## orthorhombic HfZr3Ag8 (space group Immm, no. 71)
r²SCAN results
formation energy: -0.03 eV/atom

## monoclinic Sn2SSe (space group C2/m, no. 12)
r2SCAN+rVV10+SOC results
formation energy: -0.45 eV/atom